Calculated properties

formula, space group, functional, mean atomic volume [Å³ per atom]
F9Nb2, No. 1, r²SCAN, 14